With PET-OMat-S+D3(BJ) (machine-learned potential), we obtain for Sn<sub>2</sub>PtS<sub>3</sub>Se<sub>3</sub> (P3m1) (+2.4% strain applied along the [0001] axis) an atomic volume of 22.4 Å³/atom.
Calculations on HfRhPt (Imm2) with GGA-PBEsol yield an atomic volume of 16.2 Å³/atom.
With r²SCAN, we obtain for Ta<sub>2</sub>V<sub>2</sub>CN (P3m1) (at the lattice parameters of Ta<sub>2</sub>Nb<sub>2</sub>CN) a c-axis resistivity–mean free path product of 14.51 10⁻¹⁶ Ω m².
Calculations on Rb<sub>4</sub>Li<sub>2</sub>BiSb (Amm2) with HSEsol yield a Hill shear modulus of 7.27 GPa, a Young's modulus E in the Hill approximation of 18.60 GPa, a maximum zone-centre phonon frequency ω<sub>max</sub> of the modelled cell of 434.6 cm⁻¹, a mixing enthalpy with respect to Cmcm Rb<sub>2</sub>LiBi and Cmcm Rb<sub>2</sub>LiSb of 0.302 meV per atom, a Poisson's ratio ν<sub>H</sub> in the Hill approximation of 0.279 and a longitudinal wave speed c<sub>L</sub> in a polycrystal of 2.550 km s⁻¹.
With r²SCAN, we obtain for WPt<sub>4</sub> (I4/m) an atomic volume of 15.2 Å³/atom.
Calculations on KLi2P (Pmmn) with r²SCAN yield an electron effective mass m* of 0.34 m₀.
Calculations on NbRuPt<sub>2</sub> (P4/mmm) with GGA-PBEsol yield an atomic volume of 14.9 Å³/atom.
Calculations on B-V2O5 (C2/c) (+4.5% biaxial strain in the (010) plane) with GGA-PBEsol yield a static dielectric constant of 122.1. In experiments on unstrained V2O5 (Pmmn), the static permittivity is 13.84.
With MS2, we obtain for AlGa<sub>3</sub>P<sub>2</sub>Sb<sub>2</sub> (C2) (remark: doubtful: it includes the strain energy of another functional's geometry) an enthalpy of formation of -0.29 eV/atom.
With GGA-PBEsol, we obtain for LaBiIn2O6 (Imm2) an enthalpy of formation of -1.95 eV/atom.
Calculations on IrAsTe (Pmn2<sub>1</sub>) (+2% biaxial strain parallel to (100)) with SCAN+rVV10 yield a ΔE vs. the undeformed cell of 14.85 meV per atom and an average in-plane normal stress (+ tensile, − compressive) of 5.637 GPa.
With PET-OMAD-S (machine-learned potential), we obtain for antifluorite disodium oxide a longitudinal wave speed c<sub>L</sub> in a polycrystal of 6.061 km s⁻¹, a transverse elastic wave velocity in the polycrystal of 3.512 km s⁻¹ and a Debye temperature from elastic wave velocities of 479.4 K.
With DFT-LDA, we obtain for MgPdCuSi (F-43m) an atomic volume of 13.3 Å³/atom.
With r²SCAN, we obtain for HfMoN<sub>2</sub> (P-6) an electronic DOS in a window of about ±0.4 eV centered on the Fermi energy of 0.193 states/eV per atom.
Calculations on ordered CdS<sub>0.25</sub>Te<sub>0.75</sub> (P3m1) with optB88-vdW yield an enthalpy of formation of -0.48 eV/atom.
With WC, we obtain for Ga<sub>2</sub>BP<sub>3</sub> (I-4m2) a calculated band gap E<sub>g</sub> of 0.62 eV.